The Mg$_{Cu}$ defect in CuGeSe$_{7}$Y$_{3}$ in P6$_{3}$ (at the defect's most favorable μ limit) was studied in r2SCAN with HSE06 band edges, where its E$_{form}$ at the VBM (q = +1) equals -0.29 eV and its E$_{form}$ at the VBM (q = 0) equals 1.75 eV.
Within r2SCAN+rVV10 with HSE06 band edges, the Zn$_{In}$ defect in AgInMg$_{2}$Se$_{4}$ in Cm (at the defect's most favorable μ limit) (remark: further charges may be stable) is found to have an E$_{form}$ at the VBM (q = 0) of 0.55 eV and an E$_{form}$ at the VBM (q = -1) of 0.97 eV.
Within r2SCAN with HSE06 band edges, the Sb$_{Ge}$ defect in BaCu$_{2}$GeS$_{4}$ in P3$_{1}$21 (at the defect's most favorable μ limit) is found to have an E$_{form}$ at the VBM (q = +1) of 0.02 eV, an E$_{form}$ at the VBM (q = 0) of 1.20 eV and an E$_{form}$ at the VBM (q = -1) of 2.72 eV.
Within r2SCAN+rVV10 with HSE06 band edges, La on Sr's site in SrY2S4 in Cmcm (in the growth that favours it most) (remark: Its formation energy is below zero at every Fermi level, so either the crystal takes up this defect in bulk, or a competing phase that would limit it isn't listed) is found to have an E$_{form}$ at the VBM (q = +1) of -2.47 eV and an E$_{form}$ at the VBM (q = 0) of -0.25 eV.
Within r2SCAN with HSE06 band edges, the V$_{Te}$ defect in γ-O$_{2}$Te in P2$_{1}$2$_{1}$2$_{1}$ (at the defect's most favorable μ limit) is found to have an E$_{form}$ at the VBM (q = +1) of 3.69 eV, an E$_{form}$ at the VBM (q = 0) of 4.41 eV, an E$_{form}$ at the VBM (q = -1) of 6.76 eV, an E$_{form}$ at the VBM (q = -2) of 8.10 eV and an E$_{form}$ at the VBM (q = -4) of 11.36 eV.
Within r2SCAN+rVV10 with HSE06 band edges, the Li$_{Hg}$ defect in BaHgSe$_{2}$ in Pmc2$_{1}$ (2b site (0.5, 0.14, 0.51), under growth conditions most favorable to the defect) is found to have an E$_{form}$ at the VBM (q = +1) of 0.40 eV, an E$_{form}$ at the VBM (q = 0) of 0.76 eV and an E$_{form}$ at the VBM (q = -1) of 1.21 eV.
Within r2SCAN with HSE06 band edges, the Co$_{Ta}$ defect in O$_{5}$TaV in P2$_{1}$/c (Wyck. 4e, frac. coords 0.06 0.25 0.36, defect's lowest-energy growth limit) is found to have an E$_{form}$ at the VBM (q = -3) of 9.19 eV.
The Li$_{Ca}$ defect in CaGe$_{4}$O$_{9}$ in C2 (at the defect's most favorable μ limit) was studied in r2SCAN with HSE06 band edges, where its E$_{form}$ at the VBM (q = +2) equals 1.74 eV, its E$_{form}$ at the VBM (q = 0) equals 2.22 eV and its E$_{form}$ at the VBM (q = -1) equals 3.82 eV.